CaTiO3 perovskite containing 1 calcium vacancy and 1 oxygen vacancy per 8 formula units, lowest arrangement found, stress-free; DFT-PBEsol (remark: not checked against measurements); energy relative to 0.875 perovskite CaTiO3 + 0.125 rutile TiO2 260.7 meV per formula unit